Formula, Space group, System, Method, Remark, Result
α-cristobalite SiO2(101) with 4.9 single silanols per nm², -, "reaction O-H* + Al(OMe)3 → O-Al(OMe)2* + MeOH (first ligand exchange), 1.63 nm² cell", RPBE//r2SCAN+rVV10, r2SCAN+rVV10 missed its lab check on barriers, "transition-state energy above the adsorbed reactants 0.21 eV; ΔETS (vs. separated reactants) -0.59 eV; back-reaction barrier from the surface-bound products 0.90 eV; overall Ea (max. rise from any state to a later state, incl. desorption) 0.61 eV"
Pd2Si, P-62m, "Cl trapped at a vacancy of Pd, the lowest of the inequivalent Pd sites, Cl next to 6 Pd and 5 Si, host Si displaced off the lattice sites, including the vacancy's formation, Cl taken from Cl2 gas, removed Pd referred to the pure element", PBEsol on rescaled r2SCAN geometries, not checked against measurements, E_sol (no ZPE) 2.74 eV; E_sol incl. r2SCAN ZPE 2.75 eV
MoO2 adsorbed on a silicon-terminated Mo3Si(110) slab precovered with 11.8 oxygen atoms per nm², -, surface cell area 1.35 nm², optB88-vdW//rev-vdW-DF2, "the same calculation in rev-vdW-DF2 missed its lab check on clean surfaces; the surface itself rearranges; the layer rearranges into a higher form than its reference, and a lower one may exist; the layer has a lower arrangement that the search missed", "adsorption energy, with more negative values meaning stronger binding -5.25 eV; adsorption energy penalty vs. the clean surface (positive = weaker binding) 0.51 eV"
reaction H2* → 2 H* on Ru(10-15) precovered with 1.2 cymene per nm², -, "1.69 nm² cell, cymene: p-cymene", harmonic transition-state theory on RPBE//rev-vdW-DF2, an adsorbed state may be short-lived; it may split as it lands, log10 kf(200 °C) in s⁻¹ 13.0; log10 kf(300 °C) in s⁻¹ 13.1; log10 kf(400 °C) in s⁻¹ 13.1
"hydroxylated monoclinic HfO2(-111), with 2.3 terminal OH and 2.3 bridging OH per nm²", -, "reaction O-BCl2* + H2O → O-BCl(OH)* + HCl (co-reactant's ligand exchange; following O-H* + BCl3 → O-BCl2* + HCl; the grafted B is bonded to two O of the surface), 1.31 nm² cell", transition-state theory on r2SCAN+rVV10, this method missed its lab check on barriers; the barrier may be largely the molecule's release from another site; the reference surface relaxed to a lower form, log10 of the gas-surface reaction rate per available site (s⁻¹) at a reactant partial pressure of 1 Torr and 300 °C -1.1; log10 of the gas-surface reaction rate per available site (s⁻¹) at a reactant partial pressure of 1 Torr and 400 °C -0.4; log_10 k(100 °C) for barrier crossing by the adsorbed reactant (k in s⁻¹) -9.0; log_10 k(200 °C) for barrier crossing by the adsorbed reactant (k in s⁻¹) -4.2; log_10 k(300 °C) for barrier crossing by the adsorbed reactant (k in s⁻¹) -1.0; log_10 k(400 °C) for barrier crossing by the adsorbed reactant (k in s⁻¹) 1.2
In-Zn-O in the amorphous phase (In:Zn at. ratio 5:1), -, "O atom (bonded to 4 In; 3.23 Å from the defect) at an O vacancy (charge +2; the missing O was bonded to 2 In and 1 Zn; nearest metals Zn at 2.3 Å, In at 2.3 Å, In at 2.5 Å, Zn at 3.0 Å and Zn at 3.1 Å)", HSE06 on r2SCAN geometries, such values missed their lab check; a learned potential made the glass, ¹⁷O quadrupole coupling constant (C_Q) -2.52 MHz
cyclo[CH(SiCl)CHCHCHCH]* + * → cyclo[CH(Si)CHCHCHCH]* + Cl* on Ti5Si3(0001) (Si/Ti-terminated), -, -, RPBE//rev-vdW-DF2, the program warned about an electronic state, activation barrier relative to the adsorbed reactant 0.02 eV
Ga-Zn-O in the amorphous phase (Ga:Zn at. ratio 1:2), -, "Ga atom (bonded to 4 O; 3.43 Å from the defect) at interstitial H (charge -1; as a hydroxyl; nearest metals Zn at 2.4 Å, Zn at 2.4 Å, Ga at 2.5 Å, Zn at 2.9 Å and Zn at 3.1 Å)", r²SCAN, "such values missed their lab check; a learned potential made the glass; metals trap two of the electrons, and in HSE06 such forms are almost never as stable as charge +1; includes a lasting rearrangement of the glass", C_Q(⁷¹Ga) -11.0 MHz; electric-field-gradient (EFG) asymmetry η 0.54
MgZnO2 in space group Pmc2₁ doped to 1.3×10²¹ cm⁻³ with Mo on the Mg sublattice (6.25% of sites), -, "ordered alloy, periodic array of neutral dopants, at the undoped r2SCAN lattice, site symmetry 1, no spin-orbit coupling", r²SCAN, "not checked against measurements; another form is close in energy, and other methods may prefer it", "band centre of the minority-spin Mo d states in the conduction band above the VBM 4.91 eV; E_min − E_VBM of the minority-spin Mo d level in the conduction band 4.42 eV; top of the minority-spin-channel Mo d band inside the conduction band, referenced to the VBM 6.13 eV; occupancy of the minority-spin Mo d resonance in the conduction band 0.0 %; Mo site projection of the spin-minority Mo d-derived conduction-band state 63 %"
bare Cu(111) slab, -, "surface Cu atom (bonded to 9 Cu, and to 2 C of the adsorbate; 0.2 Å above the adsorbate-free surface's top heavy atom) beside intact adsorbed tricarbonyl(1,3-cyclohexadiene)ruthenium, adsorbed at a surface density of 1.14 × 10¹⁴ per cm²", RPBE ΔSCF on r2SCAN+rVV10 geometries, "its lab check passed, but had no case like this; partly dissociated, with a bond stretched by over 18%; at best metastable, as a reacted form is lower", "Cu 2p3/2 BE (vs. EF, one-point calibration to experiment) 932.64 eV; Cu 2p3/2 chemical shift referenced to the substrate's own Cu 2p3/2 line -0.17 eV"
cobalt monoaluminide, Pm-3m, "compression ∥ [100], all other σij = 0", r²SCAN, "run without spin, though a magnetic state lies lower at the highest stress; past the first instability in r2SCAN", relative volume change at 8% compressive strain -3.9 %; relative volume change at 10% compressive strain -4.8 %; relative volume change at 12% compressive strain -5.8 %; relative volume change at 14% compressive strain -6.7 %; relative volume change at 16% compressive strain -7.4 %; relative volume change at 18% compressive strain -8.2 %
RhSi, Pnma, "In migration by the vacancy mechanism, on Si's site, paired with a vacancy of Si, axes b < a < c", r²SCAN, not checked against measurements; activation energies built on it missed their lab check, "Em along [010] 1.33 eV; upper bound on the migration barrier for three-dimensional diffusion 2.49 eV; highest transition-state energy among the impurity hops, referenced to the ground-state impurity–vacancy complex 0.66 eV"
"bare tetragonal SrTiO3(001), SrO-ended", -, "ordered monolayer of the thiol C6H6S (R-SH → RS* + H*, R = phenyl, H* on a surface anion), 4.95 molecules per square nanometre, with 3 in the computational cell", r2SCAN+rVV10 on rev-vdW-DF2 geometries, "this kind of calculation missed its lab check; such changes were mostly too negative; protons moved, so the layer isn't quite the equation's product", "ΔWF upon coating (vacuum-level offset, band bending not included) 2.42 eV"
amorphous In-Ga-Zn-O (In:Ga:Zn = 5:1:6), -, "O atom (bonded to 1 In, 1 Ga and 1 Zn; 3.10 Å from the defect) at interstitial H (charge +1; as a hydroxyl; nearest metals Zn at 2.4 Å, Ga at 2.6 Å, Zn at 2.6 Å, Zn at 2.7 Å and In at 2.8 Å)", r²SCAN, such values missed their lab check; a learned potential made the glass, ¹⁷O quadrupole coupling constant (C_Q) 4.62 MHz; electric-field-gradient (EFG) asymmetry η 0.37
Te-site-doped ZnTe (F-43m) with 5.6×10²⁰ Sb atoms per cm³ (3.12% of that sublattice), -, "periodic dopant array, charge state q = 0, cell fixed to the undoped r2SCAN+rVV10 lattice, no SOC", LAK on r2SCAN geometries, the same calculation in HSE06 missed its lab check, optical band gap widening 0.160 eV; m*_opt (holes) 0.536 m_e; unscreened plasma frequency 1.20 eV
otherwise hydrogen-terminated diamond(111), -, "reaction H(g) + CH3* → CH4(g) (abstraction by a radical) at a surface C atom, H on an adjacent C, 0.88 nm² surface cell", transition-state theory on RPBE//r2SCAN+rVV10, r2SCAN+rVV10 missed its lab check on barriers, log10 of the rate in s⁻¹ per unoccupied site for gas-phase reactant at 1 Torr crossing the barrier at 700 °C 0.2; log10 of the rate in s⁻¹ per unoccupied site for gas-phase reactant at 1 Torr crossing the barrier at 900 °C 1.1; log10 of the rate in s⁻¹ per unoccupied site for gas-phase reactant at 1 Torr crossing the barrier at 1100 °C 1.7
diamond cubic Si, Fd-3m, "Au on Si's site next to Se on Si's site, in its lowest form at each charge", HSE, -, trap level Et − Ev (0/1−) 0.98 eV; pressure coefficient of the (0/-1) charge transition level with respect to the valence band edge -3 meV/GPa; pressure coefficient of the depth of the (0/-1) charge transition level below the conduction band edge -15 meV/GPa
W interface diffusion at the Cu(111) ∥ β-Si3N4(0001) CSL interface, -, "periodic interface cell with 9:1 surface cells, 0° between the lattices, Si3N4 strain -0.3% × -0.3%", RPBE, the same calculation in r2SCAN missed its lab check; an idealized interface; may depend on the cell's width, "W interstitial/interstitialcy migration energy, [-101] direction 1.50 eV; W interstitial/interstitialcy migration energy, [1-21] direction 1.50 eV"
substitutional H on an O site in amorphous indium silicon oxide (In/Si = 14/1), -, "mean over 8 sites with 4 In around the site, Fermi level at the conduction band minimum, against ½O2 and ½H2", HSE, a learned potential made the glass; not checked against measurements, E_f (q = +1) 2.56 eV
c-boron monoarsenide, -, "Zn atom occupying a B lattice site, ground-state structure at each charge state q", r²SCAN, not checked against measurements, "relaxation volume ΔV_rel of the -1 charge state, Fermi energy at the valence band edge 14.2 Å3; ΔV_rel (q = -1, EF = EC) 15.3 Å3; biaxial strain coefficient of the formation energy ((001) plane, tensile strain positive) in charge state -1, Fermi energy at the valence-band maximum -192 meV/%; rate of change of formation energy with axial tensile strain, stress applied along [110] only, charge -1, electron chemical potential at the valence band maximum -94 meV/%"
gas-phase adduct of Ta(OH)3I2 with H2O preceding protonolysis to Ta(OH)4I and HI, -, spin multiplicity 1, r2SCAN-D4//ωB97X-D3(BJ), not checked against measurements, enthalpy relative to the separated reactants at 298 K -57.4 kJ/mol
wolfram, Im-3m, "Re randomly substituted for W, 25.0 defects per 100 lattice sites", GGA-PBEsol, -, typical nearest-neighbour Re–Re separation 2.74 Å; typical shortest Re–W distance for each Re atom 2.69 Å; typical nearest-neighbour W–W separation 2.69 Å
wurtzite GaN, P63mc, "Fe on Ga's site next to In on Ga's site, charge +1, spin 2, about Cs symmetry, nucleus: Ga with 4 N at 1.93 to 1.99 Å, 3.24 Å from the atom with the most spin, mean of 2 alike", r2SCAN on HSE06 geometries, the isotropic part lacks core polarization; in a test radical the isotropic part was over 25% off the all-electron value, ⁶⁹Ga isotropic hyperfine coupling 12.5 MHz; ⁶⁹Ga anisotropic hyperfine parameter b (A∥ = a + 2b) 1.05 MHz
initially clean Mo(100) surface with Cl at a coverage of 2.5 × 10¹⁴ cm⁻², -, "recoil ejection of Cl from the surface, T = 0 K, cell area A = 0.79 nm², E_recoil = 4.989 eV, outward and ⊥ surface, outermost Cl bound to 2 substrate Mo atoms, single trajectory", r2SCAN molecular dynamics, the fragment may still share charge with the slab where its flight was stopped, "mag. moment on the Cl (atomic spheres, 10.13 fs) 0.00 μB; mag. moment on the Cl (atomic spheres, 22.11 fs) 0.00 μB; mag. moment on the Cl (atomic spheres, 36.32 fs) 0.00 μB; mag. moment on the Cl (atomic spheres, 50.33 fs) 0.00 μB; mag. moment on the Cl (atomic spheres, 70.07 fs) 0.00 μB"
rhombohedral Sb2Te3, R-3m, "Cd on Sb's site, with the pure elements as reservoirs", r2SCAN+rVV10 with HSE06 band edges, an unsure finite-size correction; not checked against measurements, energy of defect formation with the Fermi level at the gap centre -0.76 eV; lowest-formation-energy charge state at midgap -1 e
(100)-oriented MgO with a clean surface, -, "ligand transfer O* + CH3COCl → O-CO(CH3)* + Cl*, which hands Cl to a top Mg atom (originally bonded to 5 O), 1.41 nm² surface cell", r2SCAN+rVV10, not checked against measurements, "ΔE‡ relative to the adsorbed state 0.10 eV; ΔETS (relative to the separated reactants) -0.46 eV; Eb,rev 1.02 eV; effective activation energy Ea,eff (largest uphill climb from any state to a later one) 0.10 eV"
IrSi, Pnma, Cr on Si's site, optB86b-vdW on r2SCAN geometries, not checked against measurements, "Cr impurity formation energy, referenced to bulk Cr and bulk Si 2.45 eV"
amorphous In-Zn oxide (In:Zn = 1:5), -, "O atom (of a hydroxyl; neighbours Zn at 2.03 Å (which has 4 O), In at 2.24 Å (6 O), In at 2.26 Å (5 O); H at 1.011 Å; 1.01 Å from the defect) at interstitial H (charge +1; as a hydroxyl; nearest metals Zn at 2.3 Å, Zn at 2.4 Å, In at 2.5 Å, In at 2.7 Å and Zn at 2.9 Å)", LAK on r2SCAN geometries, such values missed their lab check; a learned potential made the glass, ¹⁷O quadrupole coupling constant (C_Q) -3.99 MHz; electric-field-gradient (EFG) asymmetry η 0.18
single Na atom adsorbed on the pristine β-Mo2N(001) surface, -, -, r2SCAN+rVV10, this method missed its lab check on barriers; the slab's magnetism may be an artefact, "Ed (hopping, easiest direction) 0.137 eV"
heavily doped Si (Fd-3m) with Se substituting for 0.781% of the host atoms (3.9×10²⁰ cm⁻³), -, "periodically doped with neutral impurities, r2SCAN cell parameters from before doping, excluding SOC", LAK on r2SCAN geometries, not checked against measurements; its carriers are neither clearly free nor bound, computed center of gravity of the in-gap impurity band relative to the valence-band maximum 1.01 eV; computed offset from the valence band maximum to the bottom of the in-gap dopant band 0.71 eV; computed upper edge of the in-gap impurity band relative to the VBM 1.11 eV; occupied fraction of the impurity-derived gap states 96 %; weight of the in-gap impurity states on the Se site 14 %; weight on the first coordination shell of Se of the impurity band (IB) within the bandgap 37 %
zero-bias junction of FE HfO2(001) (Pca2_1) with B-terminated ZrB2(0001) on both sides, -, "thickness 8 cation planes, AlB2-structured ZrB2 strained in plane to the ferroelectric, atomically sharp interfaces, monodomain, polarization with respect to the cubic fluorite phase", r2SCAN+rVV10, this method missed its lab check; includes any change in the interface's bonding, electron barrier change ΔΦn upon polarization switching (away from the electrode minus toward it) -1.14 eV; effective screening length λ_eff -0.075 Å
amorphous Ga2O3, -, "Ga atom (bonded to 4 O; 3.01 Å from the defect) at interstitial H (charge +1; as a hydroxyl; nearest metals Ga at 2.4 Å, Ga at 2.4 Å, Ga at 2.8 Å, Ga at 3.0 Å and Ga at 3.3 Å)", r²SCAN, such values missed their lab check; a learned potential made the glass, C_Q(⁷¹Ga) 32.8 MHz; electric-field-gradient (EFG) asymmetry η 0.21